Simulation summary

According to TASK, interstitial H near the interface of nitrided SiO2 on Si0.75Ge0.25(110) strained to Si (distance to interface 1 = 0.5 Å, in a-SiO2, CN(N) = 1 at q = +1, CN(Si) = 1 at q = -1) (remark: one site in one model; a metastable level in HSE06; the H stays a proton, with its electrons on the stack's own atoms; the same calculation in HSE06 missed its lab check) has a Fermi level position above the Si0.75Ge0.25 VBM where the stable charge state changes between 0 and -1 of 0.28 eV.